{"formula": "cubic PbTiO3", "sg": "No. 221", "case": "Pmmm initial structure", "xc": "GW (G0W0 from PBE)", "computed lowest direct bandgap [eV]": 2.829}